{"formula": "rock-salt LaAs", "sg": "Fm-3m", "xc": "HSE06 with spin-orbit coupling", "HSE06 band gap reduction due to spin-orbit coupling [eV]": 0.00}